First-principles data

gas-phase reaction SnCl2 + CH3CH(CH3)OH → Sn(CH3CH(CH3)O)Cl + HCl by ωB97X-D3(BJ) → Sn–Cl bond distance (reacting bond, first reactant) 2.35 Å, Mayer bond order (MBO) of the reactive Sn–Cl bond in the first reactant 1.01, net charge on the Sn atom in reactant 1 by Hirshfeld partitioning 0.49 e, length of the reacting H–O bond in the second reactant 0.96 Å, H-O Mayer BO (reacting bond, reactant 2) 0.98
reaction Zr(CH3)2Cp2* → Zr(CH3)Cp2* + CH3* on Si-terminated ZrSi2(021) (axes c < a < b) by r²SCAN+rVV10//rev-vdW-DF2 (remark: this method puts whole depositions too far uphill) → reaction energy with each species adsorbed separately -1.30 eV
Al(CH3CH(CH2)CH3)Cl2(ads) on RuAl(110) terminated by a mixed Al/Ru layer by detailed balance with unit sticking on rev-vdW-DF2 (remark: this method missed its lab check on binding energies) → common logarithm of the desorption rate coefficient k_des in s⁻¹ at 200 °C -8.5, common logarithm of the desorption rate coefficient k_des in s⁻¹ at 300 °C -3.8, common logarithm of the desorption rate coefficient k_des in s⁻¹ at 400 °C -0.5
H-transfer step from adsorbed N2H4 to the Rh(100) surface, N2H4* → NH2NH* + H* by r²SCAN+rVV10//rev-vdW-DF2 (remark: the same calculation in rev-vdW-DF2 missed its lab check) → forward activation barrier from the adsorbed reactant 0.80 eV, apparent activation energy relative to the gas-phase reactant -1.09 eV
substitutional N on an O site with added H near the amorphous SiO2/amorphous InGaZnO4 interface, at a depth of 1.1 Å in amorphous InGaZnO4 from interface 2 by HISS (remark: one site in one model; a metastable level in HSE06; the glass itself may hold the carrier; the same calculation in HSE06 missed its lab check) → Fermi level above the amorphous InGaZnO4 VBM at which charge states +1 and 0 have equal formation energy 0.90 eV
amorphous In-Ga-Zn oxide (In:Ga:Zn = 2:1:3), Zn atom (bonded to 4 O; 3.46 Å from the defect) at an O vacancy holding one H (charge +1; as H on metal; the missing O was bonded to 4 In; nearest metals In at 2.1 Å, In at 2.2 Å, In at 2.4 Å, In at 2.7 Å and Zn at 3.0 Å) by HSE06 on r²SCAN geometries (remark: such values missed their lab check; a learned potential made the glass) → ⁶⁷Zn quadrupole coupling constant (C_Q) -27.2 MHz
MgO (Fm-3m), Al on Mg's site next to N on O's site, charge +1, spin 1/2, about C2v symmetry, nucleus: O with 1 Al at 1.99 Å and 5 Mg at 2.10 to 2.24 Å, 2.81 Å from the atom with the most spin, mean of 4 alike by r²SCAN on HSE06 geometries (remark: in a test radical the isotropic part was over 25% off the all-electron value) → isotropic ¹⁷O HFCC -2.21 MHz, A_dip(¹⁷O) (A∥ = A_iso + 2A_dip) -2.90 MHz
cubic ZrN (Fm-3m), [1-10] shear on (110) at fixed hydrostatic p = 8 GPa, other σ_ij relaxed, σ and ε taken with respect to the unsheared state at p by DFT (r2SCAN) (remark: past the first instability in r2SCAN) → smallest zirconium–nitrogen separation at maximum stress between atoms that were neighbours at zero strain 2.14 Å, max. Zr-N interatomic distance at max. stress (zero-strain neighbor list) 2.60 Å
HfZrO4 (Pc), pair made of lanthanum incorporated on the zirconium sublattice and lanthanum incorporated on the hafnium sublattice (LaZr–LaHf), polar orthorhombic phase, Hf and Zr in alternate (001) planes, charge -1, spin 1/2, about C1 symmetry, nucleus: Hf with 7 O at 2.11 to 2.15 Å, 2.14 Å from the atom with the most spin by DD-PBE0 on HSE06 geometries (remark: this charge is never the stable one; the defect's images may have set the spin's place; the isotropic part lacks core polarization) → ¹⁷⁷Hf isotropic hyperfine parameter a_iso -14.9 MHz, dipolar ¹⁷⁷Hf hyperfine coupling constant T (A∥ = a_iso + 2T) -0.45 MHz
bilayer of GaSe-type GaInS2 (S-Ga-In-S from the bottom) in AbbA BaaB stacking, site letters run upward through the stack, cations lowercase and anions uppercase by r²SCAN+rVV10 (remark: not checked against measurements) → Δφ (electrostatic potential in vacuum, above minus below) -788.8 mV, electron transfer from the bottom layer to the top layer -0.62 ×10¹² cm⁻²
amorphous Ga-Zn oxide (Ga:Zn = 5:1), Ga atom (bonded to 5 O; 3.99 Å from the defect) at interstitial H (charge -1; as a hydroxyl; nearest metals Ga at 2.4 Å, Ga at 2.5 Å, Ga at 2.9 Å, Ga at 3.0 Å and Ga at 3.2 Å) by LAK on r²SCAN geometries (remark: such values missed their lab check; a learned potential made the glass; metals trap two of the electrons; includes a lasting rearrangement of the glass) → ⁷¹Ga quadrupole coupling C_Q (eQV_zz/h) -16.9 MHz
tellurium at the coincidence-lattice interface between the (111) face of Cu and the (0001) face of Ru, interfacial solute density of one atom per 0.72 nm², 13:12 surface cells in coincidence at 16.1°, ruthenium layer strained by -2.7% and -2.7% by DFT (r2SCAN) (remark: this method missed its lab check; an idealized interface, with no sites tried inside the Ru; the conductor would break within itself first) → free-surface minus interface segregation energy per solute atom (Rice-Wang, negative = embrittling), with the solute on the Cu fracture surface -2.33 eV, change in the Griffith work of interfacial separation due to the solute (solute on the Cu fracture surface) -0.52 J/m2
wurtzite AlN co-doped with Zn (8.33% of cation sites) and Ti (8.33% of cation sites), (0001) layer under equibiaxial strain of -2%, one Al40Zn4Ti4N48 special quasi-random cell, domain-wall-free polarity inversion through the h-BN-like layered structure by DFT (LDA) (remark: the same calculation in r2SCAN+rVV10 missed its lab check; real films switch at far lower fields) → intrinsic coercive field for forward switching, from the steepest slope of the energy path 38.8 MV/cm, intrinsic coercive field for backward switching, from the steepest slope of the energy path 38.6 MV/cm
clean InN(0001)-(2×2) surface with In adatoms, neutral Be atom on In's site, 1.30 nm² supercell by r²SCAN+rVV10 (remark: the polar slab has an unscreened field; the reference's carrier lies at the surface, so it depends on that one's depth) → Bader charge of the Be atom (in the top atomic layer (a site that bears an adatom)) 1.72 e, Bader charge of the Be atom (in the top atomic layer (a threefold site)) 1.73 e, q_Bader(Be), third atomic layer 1.74 e, Bader charge of the Be atom in the fifth atomic layer 1.74 e
CdTe, chlorine incorporated on the tellurium sublattice (ClTe), charge +1, atom: Cd with 3 Te at 2.80 Å and 1 Cl at 2.95 Å, 3.0 Å from the defect by DFT (r2SCAN) → net Bader charge on Cd in the ground state 0.67 e, Cd Bader charge variation ΔQ with respect to the perfect lattice 0.07 e
gas-phase ligand exchange between SiH(CH3)2(N(CH3)2) and BH3 to give SiH2(CH3)(N(CH3)2) and BH2CH3 by CCSD(T)//ωB97X-D3(BJ) (remark: not checked against measurements) → reaction enthalpy ΔH_r (298 K) -5.8 kJ/mol
alpha-quartz GeO2 (P3121), antimony at an interstitial site (Sb_i), ground-state configuration along the migration path by DFT (r2SCAN) (remark: a rival form or path lies close; not checked against measurements) → charge-state +3 relaxation volume, Fermi level pinned to the valence band edge 18.9 Å^3, defect relaxation volume in charge state +3 at E_F = E_CBM 38.9 Å^3
amorphous InGaZnO_x (In/Ga/Zn molar ratio 1/2/1), O atom (bonded to 2 In and 2 Zn; 3.10 Å from the defect) at an O vacancy with one H 3.9 Å away (charge -1; as H on metal; the missing O was bonded to 2 Ga and 1 Zn; the metals nearest to the vacant site are Ga at 1.3 Å, Ga at 2.1 Å, In at 2.1 Å, Ga at 3.3 Å and Ga at 3.4 Å) by LAK on r²SCAN geometries (remark: such values missed their lab check; a learned potential made the glass; metals trap two of the electrons, and in HSE06 such forms are almost never as stable as charge +1) → ¹⁷O C_Q 3.77 MHz
gaseous Fe(CO)5, name: pentacarbonyliron by r²SCAN-D4//ωB97X-D3(BJ) (remark: not checked against measurements; another form is lower in this method) → VDE (fragmented anion, loosely held together) 3.19 eV
coherently strained Al0.25Ga0.75N on GaN(0001), N atom (bonded to 1 Al at 1.89 Å and 3 Ga at 1.95 to 1.96 Å; 3.3 Å from the defect's centre; 4.1 Å into the Al0.25Ga0.75N from the interface at the N face (000-1) of GaN) at an N vacancy (charge 0; spin moment 1 μB; 4.1 Å into the Al0.25Ga0.75N from the interface at the N face (000-1) of GaN) in a stack by r²SCAN ΔSCF on HSE06 geometries (remark: atoms' shifts narrowly missed their lab check; one small model of the interface; the alloy is an ordered stand-in; the mean of any spin-split line; includes this model's interface dipole) → ΔBE(N 1s) vs. the interior average of defect-free GaN -0.24 eV
theta-Al2O3, pair made of nitrogen incorporated on the oxygen sublattice and gallium incorporated on the aluminum sublattice (NO–GaAl), most stable configuration of each charge state by DD-r²SCAN (remark: not checked against measurements) → relaxation volume ΔV_rel of the 0 charge state 4.7 Å^3
Sc- and P-codoped o-Hf0.5Zr0.5O2 (Pca2₁), Sc at 9.38% and P at 9.38% of the cation sublattice, fully relaxed, one Hf13Zr13Sc3P3O64 special quasirandom structure (SQS), single-domain, x_1 along the long axis and x_3 along P, with P referenced to fluorite by DFT (PBEsol) (remark: not checked against measurements) → stress-form piezoelectric constant (e33) -0.23 C/m2, stress-form piezoelectric constant (e31) -1.17 C/m2, stress-form piezoelectric constant (e32) -1.15 C/m2, stress-form piezoelectric constant (e15) -0.09 C/m2, stress-form piezoelectric constant (e24) 0.77 C/m2
reaction Ru(CH2CHCHCH2)(PhEt)* → Ru(PhEt)* + CH2CHCHCH2* on Ru(10-15) precovered with 1.2 PhEt per nm², 1.69 nm² cell, PhEt: ethylbenzene by r²SCAN+rVV10//rev-vdW-DF2 (remark: the same calculation in rev-vdW-DF2 missed its lab check on clean surfaces' barriers; the barrier may be too high, as the path starts above the reactants' lowest state; the saddle has no imaginary mode on a rigid slab) → apparent activation energy relative to the gas-phase reactant -4.68 eV
an α-In2Se3-type monolayer of GaInSeTe2 (Te-Ga-Se-In-Te from the bottom), the polar form is the one with its fourfold metal below, in a form that is polar, but stacked as AbBaC, on its own relaxed lattice by r²SCAN+rVV10 (remark: not checked against measurements; the gap closes away from the polar form, so it's sensitive to the k-mesh) → relative energy (polar phase set to zero) 18.50 meV per 5-atom cell